Simulation summary

Calculations on the lithium gallium niobium oxide Li$_4$Ga$_7$Nb$_5$O$_{10}$ (P$\bar{6}$m2) with r²SCAN yield a net moment of 0.00 μB/atom.